DFT results

Calculations on a parallel bilayer of InSe in AbbA AbbA stacking (P$_⊥$ = 1 GPa, sites bottom → top, anions uppercase) with optB86b-vdW (remark: not checked against measurements; sensitive to the choice of valence shells) yield an energy (enthalpy) relative to AbbA BccB stacking of 157.68 meV per unit cell and an interlayer distance between facing atomic planes of 3.571 Å.